Computed values

Formula, System, Method, Remark, Result
splitting of adsorbed SiHI₃ into adsorbed SiHI₂ and one iodine adatom on the silicon-terminated (101̄1) plane of hexagonal MoSi₂, -, harmonic transition-state theory on RPBE//rev-vdW-DF2, "the saddle is mainly another motion than the bond's breaking; further bonds break past the saddle; the reactant is unbound in this method, so this means little", "200 °C forward rate constant, log10(k/s⁻¹) 9.4; 300 °C forward rate constant, log10(k/s⁻¹) 10.0; 400 °C forward rate constant, log10(k/s⁻¹) 10.4"
reaction cyclo[C(CH(CH3)2)CHCH2C(CH3)CHCH]* → cymene* + H* on Ru(10-15), cymene: p-cymene, harmonic transition-state theory on rev-vdW-DF2, this method missed its lab check on barriers, "200 °C forward rate constant, log10(k/s⁻¹) 8.7; 300 °C forward rate constant, log10(k/s⁻¹) 9.4; 400 °C forward rate constant, log10(k/s⁻¹) 10.0; log₁₀(k_−1/s⁻¹), reverse step, per site with θ = 1 for each reacting adsorbate, T = 300 °C 3.9"
reaction Mo(CH3C(CH2)(CH3)N)((CH3)3CN)(N(CH3)2)2* → Mo((CH3)3CN)(N(CH3)2)2* + CH3C(CH2)(CH3)N* on Mo(321), -, harmonic transition-state theory on rev-vdW-DF2, this method missed its lab check on barriers, "200 °C forward rate constant, log10(k/s⁻¹) 3.9; 300 °C forward rate constant, log10(k/s⁻¹) 5.5; 400 °C forward rate constant, log10(k/s⁻¹) 6.6; log₁₀(k_−1/s⁻¹), reverse step, per site with θ = 1 for each reacting adsorbate, T = 300 °C -10.5"
step Al(C₂H₅)₃I* + Cu* → Al(C₂H₅)₂I* + Cu(C₂H₅)* on the Al-terminated (001) facet of the θ phase of CuAl₂, -, harmonic transition-state theory on RPBE//rev-vdW-DF2, "the surface itself rearranges; the saddle is only one stage's, and another may be higher; DFT didn't follow the whole path; further bonds break past the saddle", "lg(k_f/s⁻¹) at 200 °C, site-normalised, unit coverages 5.7; lg(k_f/s⁻¹) at 300 °C, site-normalised, unit coverages 6.9; lg(k_f/s⁻¹) at 400 °C, site-normalised, unit coverages 7.8"